CdI2-type vanadium(II) chloride [P-3m1] by r2SCAN+U → D<sub>calc</sub> 2.95 g/cm³, decomposition energy ΔE<sub>d</sub> (compound minus competing phases) -225 meV atom⁻¹ [experimental value: density = 3.09 g/cm³ (293 K)]
AgIn<sub>2</sub>Te<sub>3</sub>I [Cm] by r2SCAN+rVV10 → net magnetization 0.00 Bohr magnetons per atom
LiAuF6 [R-3] by HSE06 with spin-orbit coupling → offset of the lowest direct bandgap above the fundamental bandgap (HSE06 hybrid functional with spin–orbit interaction) 0.01 eV, SOC-induced band gap narrowing (HSE06) -0.01 eV
YPtSi [P6<sub>3</sub>/mmc] by DFT (r2SCAN) → D<sub>calc</sub> 8.63 g/cm³, E<sub>coh</sub> 6.08 eV per atom, N(E<sub>F</sub>) 0.754 per eV per atom